Calculations on TbMg6 (space group R-3m) with PBE yield a bulk modulus of 37 GPa. With r2SCAN, we obtain for Rb3W2Br9 (space group R3m) a formation energy of -1.2 eV per atom. Experiment gives LiGaO2 (orthorhombic, class 2mm, Pna21) a density of 4.19 g/cm³. With r2SCAN, we obtain for LiGaO2 (space group Pmc21) a density of 4.25 g/cm³ and a cohesive energy of 4.73 eV/atom. With r2SCAN+rVV10, we obtain for SiAs2 (space group P-3m1) a calculated band gap of 0.0 eV. Calculations on Li2MnSiO4 (space group Pmn21) with PBE yield a net magnetic moment of 0.0 μB per atom. With LDA, we obtain for Bi2O2(SO4) (space group C2/c) a calculated least direct gap of 3.09 eV. With HSE06, we obtain for Pb2CdO2Cl2 (space group C2/m) a calculated least direct gap of 3.50 eV. With r2SCAN, we obtain for MnFe(CO3)2 (space group P2/c) a largest altermagnetic splitting of 0.04 eV, a mean altermagnetic splitting of 0.013 eV and a lead of the best altermagnetic order over the best other of 3.8 meV per magnetic atom. Calculations on YRuSi (space group Pnma) with r2SCAN yield a bulk modulus of 138 GPa. With r2SCAN, we obtain for SrIrSn (space group P-62m) a net magnetic moment of 0.0 μB per atom. With r2SCAN+U, we obtain for perovskite CdVO3 a volume of 11 Å³ per atom. Calculations on LuBi2O4I (space group P4/mmm) with r2SCAN+rVV10 yield a net magnetic moment of 0.0 μB per atom. Calculations on Pd3BrCl5 (space group P-1) with HSE06 yield a calculated least direct gap of 2.23 eV. Calculations on EuNbN2 (space group Fd-3m) with r2SCAN yield a density of 8.84 g/cm³, an energy above competing phases of 32 meV/atom, a cohesive energy of 5.86 eV/atom and a states at Fermi level of 0.47 per eV per atom. Calculations on Rb3CuCl5 (space group C2/c) with r2SCAN+rVV10 (remark: the magnetic order is undecided) yield a net magnetic moment of 0.1 μB per atom. With r2SCAN+rVV10, we obtain for Cs7Rb2Te10 (space group P2/m) a density of 4.72 g/cm³, an energy above competing phases of 53 meV/atom, a cohesive energy of 2.68 eV/atom and a states at Fermi level of 0.57 per eV per atom. With r2SCAN+rVV10, we obtain for BaYAgTe3 (space group Cmcm) a density of 6.19 g/cm³ and a cohesive energy of 4.37 eV/atom. Calculations on AgBa2O2Cl (space group R-3m) with PBE yield a calculated least direct gap of 2.87 eV. Calculations on Lu2OCl (space group P-3m1) with r2SCAN+rVV10 yield a volume of 22 Å³ per atom. With r2SCAN+rVV10, we obtain for Cs5S2Cl (space group I4/mcm) a net magnetic moment of 0.0 μB per atom. Calculations on Y2OS2 (space group P21/c) with PBE yield a net magnetic moment of 0.0 μB per atom. Calculations on LiGdO2 (space group C2/m) with r2SCAN yield a density of 7.06 g/cm³, an energy above competing phases of 11 meV/atom and a cohesive energy of 5.88 eV/atom. With r2SCAN+rVV10, we obtain for Li4Cr2TcO7 (space group P-1) a formation energy of -2.3 eV per atom. With r2SCAN, we obtain for MnCrCl4 (space group Fdd2) a formation energy of -1.5 eV per atom.